Calculations on (cyclopentadienyl)indium adsorbed on a full inhibitor layer of (dimethylamino)trimethylsilane (bound by SiMe3(NMe2) + H* → SiC3H9* + C2H7N; 2.8 per nm²) on amorphous SiO2 with 4.1×10¹⁴ OH/cm² (A = 1.45 nm² per cell) with optB88-vdW//r²SCAN+rVV10 (remark: not checked against measurements; one patch of a glass that a learned potential made; the slab has a lower form) yield an adsorption energy for molecular (undissociated) adsorption, negative if favorable of -0.58 eV.
Calculations on dichlorobis(cyclopentadienyl)hafnium adsorbed on a full inhibitor layer of bis(dimethylamino)dimethylsilane (bound by SiMe2(NMe2)2 → SiC4H12N* + C2H6N*; 1.3 per nm²) on bare W(110) (1.48 nm² cell) with optB88-vdW//r²SCAN+rVV10 (remark: not checked against measurements; the inhibitors move aside, over an unknown barrier) yield an adsorption energy for molecular (undissociated) adsorption, negative if favorable of -0.53 eV.
Calculations on (1,3-cyclohexadiene)(p-cymene)ruthenium adsorbed on β-Si3N4(0001) slab carrying 6.0 OH and 6.0 NH surface groups per nm² (A = 1.50 nm² per cell) with rev-vdW-DF2//r²SCAN+rVV10 (remark: not checked against measurements; the slab has a lower form) yield an adsorption energy for molecular (undissociated) adsorption, negative if favorable of -0.71 eV.
With RPBE//r²SCAN+rVV10, we obtain for ethanol adsorbed on bare Ru(0001) (1.01 nm² cell) (remark: not checked against measurements) an adsorption energy for molecular (undissociated) adsorption, negative if favorable of 0.02 eV.